{"formula": "PtPdS2", "sg": "P4_2/m", "case": "(120)-oriented surface", "xc": "r²SCAN+rVV10", "surface energy [J/m2]": 1.2}
{"formula": "Ta2Zr3Li2C4N2", "sg": "R-3m", "case": "(0001)-oriented surface", "xc": "r2SCAN", "surface energy [J/m2]": 0.5}